We ran HSE06 on a Nb-on-Al substitution (NbAl) in alpha-aluminum(III) oxide (charge -1, spin 3/2, about C3 symmetry, nucleus: Al with 6 O at 1.87 to 1.98 Å, 2.68 Å from the atom with the most spin) and found that its quadrupole coupling eQVzz/h of ²⁷Al is 1.90 MHz, its field-gradient asymmetry η is 0.00, its net spin on the atom (in its Voronoi cell) is 0.016 electrons, its net s spin on the atom (in its PAW sphere) is -0.001 electrons, its net p spin on the atom (in its PAW sphere) is 0.001 electrons and its net d spin on the atom (in its PAW sphere) is 0.004 electrons. We ran PBEsol on HSE06 geometries on the O–C complex (ON–CN) in aluminium nitride (charge -1, spin 1/2, about Cs symmetry, nucleus: Al with 4 N at 1.87 to 1.90 Å, 3.13 Å from the atom with the most spin, mean of 2 alike) (remark: this charge is never the stable one) and found that its quadrupole coupling eQVzz/h of ²⁷Al is 1.77 MHz and its net spin on the atom (in its Voronoi cell) is 0.011 electrons.